SevenNet-0 (machine-learned potential) predicts that monoclinic Ni3In2Bi2 [C2/m, No. 12] has a formation energy of -0.08 eV/atom.

rVV10 predicts that Sn4S5Se3 [R3m] (remark: doubtful: it includes the strain energy of another functional's geometry) has a formation energy of -0.39 eV/atom.

PET-OMAD-S+D3(BJ) (machine-learned potential) gives monoclinic ordered ZnSn0.5Si0.5N2 [Pc, No. 7] a formation energy of -0.56 eV/atom.

PET-OMAD-S+D3(BJ) (machine-learned potential) gives a two-dimensional (2D) nanosheet of monoclinic W3S4Se2 [Cm, No. 8] (1 layer) a formation energy of -0.71 eV/atom.

PBE+D3 gives Ba2Sr4PbSnO2 [P-4m2] a formation energy of -1.48 eV/atom.

MACE-MPA-0 (machine-learned potential) predicts that orthorhombic SrPbHfTiO6 [Pmmm, No. 47] has a formation energy of -2.98 eV/atom.

DFT (PBEsol) predicts that NiIn2O4 [Fd-3m] has a formation energy of -1.24 eV/atom.

LAK predicts that cubic ordered InAs0.75P0.25 [P-43m, No. 215] has a formation energy of -0.45 eV/atom.